First-principles data

compound & space group & method & surface energy γ [J m⁻²] \\
\hline
(110) cubic LiAgAl$_6$ surface & Fm$\bar{3}$m, #225 & r2SCAN & 0.85 \\